Within r2SCAN, PtAu in P4/nmm is found to have a ΔHf of 0.03 eV atom⁻¹.